{"compound": "HgZn2SeTe2", "space_group": "Imm2", "system": "-0.5% uniaxial strain along [010]", "method": "Stillinger-Weber (force field)", "remark": "without LO-TO splitting", "highest Γ-point phonon frequency [1/cm]": 301}
{"compound": "ZrSnBr₈", "space_group": "P2, #3", "method": "MACE-MPA-0+D3(BJ) (machine-learned potential)", "remark": "without LO-TO splitting", "highest Γ-point phonon frequency [1/cm]": 276}
{"compound": "WPt", "space_group": "Pmma, #51", "method": "GGA-PBEsol", "remark": "without LO-TO splitting", "highest Γ-point phonon frequency [1/cm]": 187}
{"compound": "Ca₂SnTe₃", "space_group": "Immm, #71", "system": "+2% uniaxial strain along [010], other dimensions held", "method": "GGA-PBEsol", "remark": "without LO-TO splitting", "highest Γ-point phonon frequency [1/cm]": 180}
{"compound": "TiNb₃B₄", "space_group": "Pmm2, #25", "method": "PET-OMAD-S (machine-learned potential)", "remark": "without LO-TO splitting", "highest Γ-point phonon frequency [1/cm]": 638}
{"compound": "ordered CuIn₀.₂Al₀.₈", "space_group": "P4/mmm, #123", "method": "MACE-MPA-0 (machine-learned potential)", "remark": "doubtful: it relaxed to a cell whose proportions differ from the given one's by over 8%; without LO-TO splitting", "highest Γ-point phonon frequency [1/cm]": 327}
{"compound": "HgInPTe", "space_group": "R3m, #160", "system": "+3% biaxial strain in the (10-10) plane", "method": "GGA-PBEsol", "remark": "without LO-TO splitting", "highest Γ-point phonon frequency [1/cm]": 280}
{"compound": "LuIr₄Au", "space_group": "F4̄3m, #216", "system": "on the lattice of LuNi4Au", "method": "r²SCAN", "remark": "without LO-TO splitting", "highest Γ-point phonon frequency [1/cm]": 414}
{"compound": "ordered AlP₀.₆As₀.₄", "space_group": "R3m, #160", "method": "r²SCAN", "remark": "without LO-TO splitting", "highest Γ-point phonon frequency [1/cm]": 464}
{"compound": "MgMoN2", "space_group": "P63/mmc", "method": "HSE06", "remark": "without LO-TO splitting", "highest Γ-point phonon frequency [1/cm]": 821}
{"compound": "Cd₂Zn₂S₃Se", "space_group": "Pmm2, #25", "method": "GGA-PBEsol", "remark": "without LO-TO splitting", "highest Γ-point phonon frequency [1/cm]": 305}
{"compound": "B20 CrSi", "method": "HSE06", "remark": "without LO-TO splitting", "highest Γ-point phonon frequency [1/cm]": 485}
{"compound": "Ca₂Pt₃Zn", "space_group": "R3̄m, #166", "method": "PET-OMAD-S (machine-learned potential)", "remark": "without LO-TO splitting", "highest Γ-point phonon frequency [1/cm]": 247}
{"compound": "K₂GaF₅", "space_group": "P4/mmm, #123", "method": "r²SCAN", "remark": "without LO-TO splitting", "highest Γ-point phonon frequency [1/cm]": 541}
{"compound": "HfGe₃O₈", "space_group": "C2/m, #12", "method": "GGA-PBEsol", "remark": "without LO-TO splitting", "highest Γ-point phonon frequency [1/cm]": 801}
{"compound": "Ba₂CuS₃", "space_group": "Immm, #71", "method": "MACE-MPA-0 (machine-learned potential)", "remark": "without LO-TO splitting", "highest Γ-point phonon frequency [1/cm]": 282}
{"compound": "InPd", "space_group": "P6₃/mmc, #194", "method": "r²SCAN", "remark": "without LO-TO splitting", "highest Γ-point phonon frequency [1/cm]": 188}
{"compound": "MgTi₂B₆", "space_group": "P6/mmm, #191", "method": "PET-MAD-S 1.6 (machine-learned potential)", "remark": "without LO-TO splitting", "highest Γ-point phonon frequency [1/cm]": 798}
{"compound": "LaAu₂B₂C", "space_group": "I4/mmm, #139", "method": "r²SCAN", "remark": "without LO-TO splitting", "highest Γ-point phonon frequency [1/cm]": 1394}
{"compound": "Ni₃In", "space_group": "P6₃/mmc, #194", "system": "+3% biaxial strain in the (11-20) plane", "method": "PET-OMat-S (machine-learned potential)", "remark": "without LO-TO splitting", "highest Γ-point phonon frequency [1/cm]": 256}
{"compound": "TiZn₅", "space_group": "Cmmm, #65", "method": "r²SCAN", "remark": "without LO-TO splitting", "highest Γ-point phonon frequency [1/cm]": 273}
{"compound": "Nb2Fe", "space_group": "P-3m1", "method": "r²SCAN", "remark": "doubtful: a missing or small moment may come from starting with too little spin, or none; without LO-TO splitting", "highest Γ-point phonon frequency [1/cm]": 258}
{"compound": "CaAgSeI", "space_group": "R3̄m, #166", "method": "rVV10", "remark": "without LO-TO splitting", "highest Γ-point phonon frequency [1/cm]": 223}
{"compound": "CdHgZn₅O₇", "space_group": "R3m, #160", "method": "GGA-PBEsol", "remark": "without LO-TO splitting", "highest Γ-point phonon frequency [1/cm]": 573}